compound & system & theory & remark & result \\
\hline
an O vacancy with 2 N in place of 2 O beside it near the interface of amorphous ZrO2 on amorphous Al2O3 & 0.1 Å into the amorphous Al2O3 from interface 1 & HSE06 & one site in one model; includes a wider rearrangement of the stack; a lower structure may be missing; involves a charge at which two N have bonded as N2 or its anion; a nearby site is lower; a lower state of another sort isn't counted; not checked against measurements & passivation reaction energy (negative if exothermic) exchanging atoms with N2 molecules and O2 molecules (Fermi level at mid-gap of amorphous ZrO2) 7.63 eV \\
O vacancy with 2 N in place of 2 O beside it near the interface of Al2O3 on cation-terminated In0.5Ga0.5As(001) & 0.1 Å into the In0.5Ga0.5As from interface 1, the upper cation-terminated (001) face of In0.5Ga0.5As against Al2O3 & HSE06 & one site in one model; not checked against measurements & passivation reaction energy (negative if exothermic) exchanging atoms with N2 molecules and O2 molecules (Fermi level at mid-gap of In0.5Ga0.5As) 8.48 eV \\